Crystal; System; Functional; Mean length of its O-Hf bonds to the surface (before the kick) [Å]; QTAIM charge of the kicked O atom prior to the kick [e]; Mean Bader charge on the bonded Hf neighbors before the kick [e]
monoclinic-phase HfO2(-111) without adsorbates; recoil ejection of O from the surface, primary knock-on atom O in the topmost position, 2 O–Hf bonds to the slab, directed along the normal toward vacuum, 1.31 nm² cell, 0 K; r2SCAN; 1.96; -1.20; 2.60